Task: estimate the r2SCAN result for C on Si's site next to Mg on Si's site in 4H-SiC (space group P63mc) (4H polytype, charge -2, C1 symmetry, atom: the defect's C, with 4 C as neighbours).
Answer: ωE (stiffest axis, all other atoms clamped) 750 1/cm, middle principal Einstein frequency of the atom with the rest of the lattice held fixed 675 1/cm and lowest principal Einstein frequency of the atom with the rest of the lattice held fixed 668 1/cm